First-principles data

wurtzite GaN, S_N-V_Ga complex, spin-polarized, total moment 3 μB at charge state +1 and 2 μB at charge state 0, not the lowest-energy structure but a metastable one at charge state 0 / HSE06 (remark: the spin is unsure) / transition level above valence band (+1/0) 1.16 eV / transition level below conduction band (+1/0) 2.06 eV
4H-SiC, Ti_Si-Hᵢ complex, at the k site of the Si sublattice, magnetization 1 μB (charge state 0) and 0 μB (charge state -1), metastable geometry in charge state 0 / HSE06 (remark: one charge is never the lowest (negative U)) / transition level above valence band (0/-1) 0.73 eV / transition level below conduction band (0/-1) 2.41 eV
Ga₇AlAs₈ (#216), Hf_Ga, ordered alloy, 24g site, CN = 4 (As), mean bond 2.46 Å / G0W0 from r2SCAN + r2SCAN relaxation energies (remark: spin-orbit coupling matters here, and is left out; less sure for a partly filled d or f shell; not converged with the cell's size; not checked against measurements) / transition level above valence band (+1/0) 1.46 eV
MgZnO₂ (#26), Ruᵢ, ordered alloy / HSE06 (remark: a lower state may be missing; less sure for a partly filled d or f shell; the host's gap may be too narrow; this method missed its lab check) / transition level above valence band (+4/+3) 0.35 eV / transition level below conduction band (+4/+3) 3.52 eV / transition level above valence band (+3/+2) 1.11 eV / transition level below conduction band (+3/+2) 2.76 eV / transition level above valence band (+2/0) 3.15 eV / transition level below conduction band (+2/0) 0.72 eV